Computed values

r²SCAN+SOC run on monoclinic Pt7Ag5 in P2/m, neutral Ag-on-Pt antisite defect (next to 5 Ag and 7 Pt), 24-atom cell, Pt-rich growth conditions (remark: doubtful: it includes the strain energy of another functional's geometry) finished: formation energy = -0.18 eV
PBEsol run on Sc4Cu3AgO8 in Imm2 finished: volume = 12.8 Å³ per atom
r²SCAN run on monoclinic AuInSn in Cm, neutral Sn self-interstitial, supercell size: 36 atoms finished: density of states within about 0.4 eV of the Fermi level = 0.334 states/eV per atom
HSE12s run on AuBiTe in P213, (001) surface, 13.8 Å film finished: density of states within about 0.2 eV of the Fermi level = 0.368 states/eV per atom